Calculated properties

[HSE06 hybrid DFT] Cu4C4N4SeS3 [Cm]: energy of mixing from CuCNS and CuCNSe in the P63mc structure = 2.396 meV/atom